{"formula": "R-3m Sr3P2O8(0001) on P42/mnm TiO2(101)", "xc": "r2SCAN+rVV10 with HSE06 band edges", "valence band offset E_v(Sr3P2O8) − E_v(TiO2) [eV]": 1.66, "conduction band offset E_c(Sr3P2O8) − E_c(TiO2) [eV]": 5.82}
{"formula": "Au(111) (Fm-3m)/K2SO4(100) (Pnma)", "xc": "r2SCAN+rVV10 with HSE06 band edges", "remark": "this method failed a lab check: a barrier's change between two metals on one substrate", "n-type Schottky barrier height [eV]": 5.33, "p-type Schottky barrier height [eV]": 2.25}
{"formula": "R-3m Sb2Te2Se(0001) on Fm-3m SnF3(111)", "xc": "r2SCAN+rVV10", "interfacial work of separation [J m-2]": 0.189, "shortest film–substrate distance [angstrom]": 3.10, "potential step due to the interface dipole [eV]": -0.518}
{"formula": "P-3m1 Ba3MgNb2O9(0001) on Pm-3m KMnF3(111)", "xc": "r2SCAN+rVV10", "interfacial work of separation [J m-2]": 1.17, "shortest film–substrate distance [angstrom]": 1.93, "potential step due to the interface dipole [eV]": -1.85}
{"formula": "TbMg(100) (Pm-3m)/ZnSe(100) (F-43m)", "xc": "r2SCAN+rVV10 with HSE06 band edges", "remark": "this method failed a lab check: a barrier's change between two metals on one substrate; 4f levels left out", "n-type Schottky barrier height [eV]": 0.760, "p-type Schottky barrier height [eV]": 1.58}
{"formula": "NiCo3", "sg": "No. 221", "xc": "r²SCAN", "compression modulus [GPa]": 214}
{"formula": "PtSe2(0001) (P-3m1)/TiTe2(0001) (P-3m1) stack", "xc": "r2SCAN+rVV10", "interfacial work of separation [J m-2]": 0.388, "shortest film–substrate distance [angstrom]": 3.59, "contact potential [eV]": -0.0552}
{"formula": "NiGe contact on BeTe(001)", "xc": "r2SCAN with HSE06 band edges", "remark": "this method failed a lab check: a barrier's change between two contacts on one III–V crystal; this method failed a lab check: a barrier's change between two nitrides or other such compounds on Si or Ge", "n-type Schottky barrier height [eV]": 1.66, "p-type Schottky barrier height [eV]": 0.745}